First-principles data

Formula	Space group	System	Functional	Remark	Result
gas-phase silylation Ti(CH3)2Cp2 + Si2H6 → Ti(SiH3)(CH3)Cp2 + SiH3CH3	-	-	transition-state theory with Eckart tunneling on PW6B95-D3(BJ)//ωB97X-D3(BJ)	not checked against measurements; part of the path wasn't followed, so the barrier may be higher	log10(k∞/cm³ molecule⁻¹ s⁻¹) at 100 °C -39.9; log10(k∞/cm³ molecule⁻¹ s⁻¹) at 200 °C -34.6; log10(k∞/cm³ molecule⁻¹ s⁻¹) at 300 °C -31.2; log10(k∞/cm³ molecule⁻¹ s⁻¹) at 400 °C -28.7
α-cristobalite SiO2(101) with single silanols (one OH per surface Si) at 4.9 per nm²	-	reaction O-Zr(NMe2)3* + OH → O-Zr(NMe2)2(OH)* + NMe2 (ligand's substitution by a radical; following O-H* + Zr(NMe2)4 → O-Zr(NMe2)3* + HNMe2; the grafted Zr is bonded to one O and one OH of the surface), 1.63 nm² simulation cell	RPBE//r²SCAN+rVV10	not checked against measurements; the starting surface has a lower form	reaction energy from separated reactants to separated products -2.12 eV
SiCl2I2 adsorbed on Si-terminated HfSi(210) (axes b < c < a)	-	-	RPBE//rev-vdW-DF2	the same calculation in rev-vdW-DF2 missed its lab check; a pose with a barely broken bond is lower; some starts fell apart, so it may be short-lived	adsorption energy, with more negative values meaning stronger binding -0.87 eV; reaction energy of formation from gaseous HCl, SiH4, HI and H2 -3.36 eV
amorphous InGaZnO4 (cooled at 270 K/ps)	-	metal atom (of those within 4 Å) whose 1s level changes most at an O vacancy (charge +2)	LAK ΔSCF on r²SCAN geometries	not checked against measurements; a learned potential made the glass; without the cell's charged background, about 0.2 eV higher per unit of positive charge; some sites aren't minima in HSE06; some sites include a lasting rearrangement of the glass	In 3d ⟨ΔEb⟩ over 14 In sites (zero at the mean In binding energy of the film without defects) 0.41 eV; lowest In 3d binding energy shift among 14 In sites with respect to the In average in the defect-free film 0.04 eV; In 3d chemical shift with respect to the average In 3d binding energy in the defect-free film, highest of 14 sites where that atom is indium 0.83 eV; In 3d core-level shift (CLS) averaged over the 8 sites with 5 O as bonded neighbours and referenced to the mean In binding energy in the defect-free film 0.31 eV
2H-AlN	-	complex formed by an Al-site vacancy and a Be-for-Al substitution, ground-state configuration in each charge state	hybrid DFT (HSE06)	the spin is unsure; the pair may not be bound; not checked against measurements	ε(2−/−) − Ev 2.28 eV; pressure dependence of the (-1/-2) level above EV, d(ET − EV)/dP 8 meV/GPa; linear pressure coefficient of E_CBM − ε(-1/-2) 36 meV/GPa
Nb4N3	I4/mmm	Ta-for-Nb substitution, most stable of the symmetry-inequivalent sites	PBEsol on r²SCAN geometries	not checked against measurements	defect formation energy of dissolved Ta, chemical potentials fixed by bulk Ta and bulk Nb 0.08 eV
hexagonal La2O3(0001) hydroxylated to 10.0 OH/nm²	-	reaction O-Zr(NEtMe)3* + H2O → O-Zr(NEtMe)2(OH)* + HNEtMe (co-reactant's ligand exchange; following O-H* + Zr(NEtMe)4 → O-Zr(NEtMe)3* + HNEtMe; the grafted Zr is bonded to one O and one OH of the surface), 1.20 nm² simulation cell	RPBE//r²SCAN+rVV10	r2SCAN+rVV10 missed its lab check on barriers; a higher saddle may lie on the way; the barrier may be largely the molecule's release from another site; the saddle covers only a later part of the step	activation barrier relative to the adsorbed state 0.50 eV; ETS − E(separated reactants) 0.25 eV; overall kinetic barrier for reaction and desorption (largest cumulative climb between any state and a later one) 0.50 eV
pristine Mo(110) slab	-	band of the Ga-C stretch of CH3 bonded to Ga (one mode per cell) at the reacting site after the step GaMe3 → GaMe2* + Me*, slab model with a cell area of 1.1 nm²	rev-vdW-DF2	not checked against measurements; the product may have lower forms	IR intensity per cell with the field normal to the surface 5.4 km/mol
bare m-HfO2(001) surface	-	surface Hf atom (bonded to 5 O and H; 0.8 Å below the adsorbate-free surface's top heavy atom; one of 2 alike) beside reacted trisilylamine (split into H8NSi3 (on Hf and O) and H (on Hf)), adsorbed at a surface density of 0.95 × 10¹⁴ per cm²	HSE06 ΔSCF on r²SCAN+rVV10 geometries	its lab check passed, but had no case like this; the surface is metastable, as it has a lower form; its calibration, in a metal, may not carry over; other products may be lower; less sure for a transition metal in a compound	EB(Hf 4f7/2) (adsorbate-free surface E_vac = 0, calibrated to one experimental line) 22.13 eV
ZrAl3	I4/mmm	cleavage on the (100) plane, D023 structure, cut between atomic planes 2.00 Å apart, with Zr and Al outermost on both sides	DFT (r2SCAN)	-	tensile stress across the cleavage plane when rigidly opened by 0.15 Å 11.6 GPa; tensile stress across the cleavage plane when rigidly opened by 0.3 Å 19.2 GPa; tensile stress across the cleavage plane when rigidly opened by 0.45 Å 23.7 GPa; tensile stress across the cleavage plane when rigidly opened by 0.6 Å 25.6 GPa; tensile stress across the cleavage plane when rigidly opened by 0.67 Å 25.7 GPa; tensile stress across the cleavage plane when rigidly opened by 0.8 Å 25.2 GPa
reaction Ti(CH3NCH2)(N(CH3)2)3* → Ti(N(CH3)2)3* + CH3NCH2* on Si/Ti-terminated Ti5Si3(0001)	-	-	harmonic transition-state theory on optB88-vdW//rev-vdW-DF2	the same calculation in rev-vdW-DF2 missed its lab check on barriers; the program warned about an electronic state; no saddle, as the path falls straight to the products	base-10 logarithm of the forward reaction rate constant in s⁻¹ at 200 °C 11.7; base-10 logarithm of the forward reaction rate constant in s⁻¹ at 300 °C 11.8; base-10 logarithm of the forward reaction rate constant in s⁻¹ at 400 °C 11.9; log₁₀(k_−1/s⁻¹), reverse step, per site with θ = 1 for each reacting adsorbate, T = 300 °C 0.0
amorphous In-Ga-Zn oxide (In:Ga:Zn = 1:3:6)	-	O atom (bonded to 1 In and 2 Ga; 2.39 Å from the defect) at an O vacancy holding one H (charge -1; as H on metal; the missing O was bonded to 1 In, 1 Ga and 2 Zn; nearest metals Zn at 1.6 Å, Zn at 1.8 Å, Ga at 2.2 Å, In at 2.3 Å and Zn at 2.6 Å)	DFT (r2SCAN)	such values missed their lab check; a learned potential made the glass; it may ionize in a larger cell; metals trap two of the electrons, and in HSE06 such forms are almost never as stable as charge +1	¹⁷O quadrupolar coupling constant C_Q 5.19 MHz; ηQ 0.48
amorphous In-Ga-Zn oxide (In:Ga:Zn = 4:1:1)	-	Ga atom (bonded to 4 O; 3.90 Å from the defect) at an O vacancy (charge +2; the missing O was bonded to 4 In; nearest metals In at 2.0 Å, In at 2.6 Å, In at 2.6 Å, In at 2.7 Å and In at 3.6 Å)	DFT (r2SCAN)	such values missed their lab check; a learned potential made the glass; includes a lasting rearrangement of the glass	⁷¹Ga NMR quadrupolar coupling parameter C_Q 7.5 MHz; ηQ 0.71
4H-SiC	-	complex formed by a C-site vacancy and a vanadium-for-Si substitution, ground-state configuration in each charge state	hybrid DFT (HSE06)	it may have changed its form; not checked against measurements	change in defect formation energy at -1.5% volumetric strain under hydrostatic deformation, charge state -1, Fermi level at the VBM -35 meV
amorphous phase of In-Ga-Zn-O with 10:1:1 cation stoichiometry	-	H atom (of a hydroxyl; nearest O at 0.972 and 2.38 Å; its O has In at 2.19 Å (which has 6 O), In at 2.39 Å (6 O), In at 2.42 Å (6 O)) at interstitial H (charge -1; as a hydroxyl; nearest metals In at 2.5 Å, In at 2.6 Å, In at 2.7 Å, In at 2.7 Å and In at 3.0 Å)	LAK on r²SCAN geometries	such values missed their lab check, which had only other elements; a learned potential made the glass; it may ionize in a larger cell; metals trap two of the electrons, and in HSE06 such forms are almost never as stable as charge +1; includes a lasting rearrangement of the glass	²H quadrupole coupling constant C_Q 0.283 MHz; ηQ 0.05
tetragonal (P4mm) PbTiO3(001) sandwiched between short-circuited Cu(001) electrodes	-	16 cation layers, TiO2-terminated bottom and PbO-terminated top, fcc Cu strained to match the film, abrupt interfaces, single domain, polarization up after spontaneous reversal from down	PBEsol with a finer k-mesh on r²SCAN+rVV10 geometries	the same calculation in HSE06 missed its lab check; the electrode is strained by up to 8.7%; a band edge is near the Fermi level in r2SCAN+rVV10, so carriers may spill into the film	electron SBH at the interface on the tail side of the polarization vector 0.74 eV; φBn at the interface where P points from the film into the electrode 0.10 eV; φBp at the interface where P points from the electrode into the film 0.92 eV; φBp at the interface where P points from the film into the electrode 1.56 eV
the gas-phase oxidative addition RuCl4 + N2H4 → Ru(NH2)2Cl4	-	-	r²SCAN-D4//ωB97X-D3(BJ)	the same calculation in ωB97M-V missed its lab check on transition metals' reaction enthalpies; a ground state's spin is unsure; spin-contaminated; a species has a lower, rearranged form; the path may end in a higher isomer of the product	298 K reaction enthalpy -73.3 kJ/mol
amorphous In-Ga mixed oxide with a molar In-to-Ga ratio of 1:1	-	In atom (bonded to 6 O at 2.05 to 2.43 Å) (the higher in coupling of 2 such), sample 7, generated by quenching, no defect introduced	r²SCAN with semicore states	such values missed their lab check, which had only other elements; a learned potential made the glass	¹¹⁵In NQCC (C_Q) -224 MHz
NbI5(ads) → NbI4(ads) + I(ads) on NbSi2(10-12) (Si termination, H precoverage 9.8 nm⁻²)	-	periodic surface cell of 1.53 square nanometres	harmonic transition-state theory on RPBE//rev-vdW-DF2	the surface itself rearranges; the layer rearranges into a higher form than its reference, and a lower one may exist; may be too fast, as any rise to the separated fragments isn't counted	base-10 logarithm of the forward reaction rate constant in s⁻¹ at 200 °C 11.1; base-10 logarithm of the forward reaction rate constant in s⁻¹ at 300 °C 11.3; base-10 logarithm of the forward reaction rate constant in s⁻¹ at 400 °C 11.5
SiCl3N(CH3)2(a) → N(CH3)2(a) + SiCl3(a), CoSi2(110), Co/Si termination	-	-	r²SCAN+rVV10//rev-vdW-DF2	the same calculation in rev-vdW-DF2 missed its lab check; DFT didn't follow the whole path	forward activation barrier from the adsorbed reactant 0.62 eV; transition-state energy referenced to the vapor-phase reactant -0.18 eV
the reactant complex of the gas-phase insertion TaH3Cp2 + SiCl2 → TaH2(SiHCl2)Cp2	-	singlet	r²SCAN-D4//ωB97X-D3(BJ)	not checked against measurements	enthalpy at 298 K with respect to the infinitely separated reactants -88.7 kJ/mol
interstitial H near the interfaces of the HfO2/SiO2/Si(001) structure	-	1.3 Å into the amorphous SiO2 from interface 1, the upper (001) face of Si against SiO2, bonded to 1 Si at charge +1, bonded to 1 Si at charge -1, Fermi level at the VBM of Si, against H2 molecules	hybrid DFT (HSE06)	one site in one model; not checked against measurements	defect formation energy in charge state -1 1.30 eV
amorphous Ga-Zn oxide (Ga:Zn = 5:1)	-	O atom (bonded to 2 Ga; to 3 Ga without the defect; 2.70 Å from the defect) at an O vacancy (charge 0; the missing O was bonded to 3 Ga; nearest metals Ga at 1.5 Å, Ga at 1.8 Å, Ga at 2.4 Å, Zn at 3.2 Å and Ga at 3.5 Å)	DFT (r2SCAN)	not checked against measurements; a learned potential made the glass; with the core hole its sign may differ	ΔEB(O 1s, initial state) with respect to the pristine-film O average -0.49 eV; O 1s BE shift (initial state only, same atom, defective minus pristine) -0.14 eV
clean a-Al2O3 slab	-	C atom (bonded to 2 O and C) of intact adsorbed acetic acid, adsorbed at a surface density of 0.90 × 10¹⁴ per cm²	PBEsol ΔSCF on r²SCAN+rVV10 geometries	one small patch, and a learned potential made the glass; at best metastable, as a reacted form is lower; less sure, as electrons probably drifted into a level that the hole pulls down	EB(C 1s) (adsorbate-free surface E_vac = 0, calibrated to one experimental line) 295.59 eV